Simulation summary

Ir<sub>2</sub>RuFe<sub>6</sub>Ni<sub>3</sub> (Cmmm, no. 65) was studied in r2SCAN (remark: doubtful: it includes the strain energy of another functional's geometry), where its enthalpy of mixing ΔH<sub>mix</sub> from the P4/mmm end members RuFe<sub>2</sub>Ni and IrFe<sub>2</sub>Ni equals 5.211 meV per atom.